1. O on As's site with added H near the interface of Al2O3 on As-terminated In0.5Ga0.5As(001), interface 1 (Al2O3 on the upper As-terminated In0.5Ga0.5As(001) face), 4.4 Å into the In0.5Ga0.5As: HSE06 (remark: one site in one model; a metastable level; this method missed its lab check) thermodynamic charge transition level ε(+1/0) referenced to the In0.5Ga0.5As valence band maximum 0.23 eV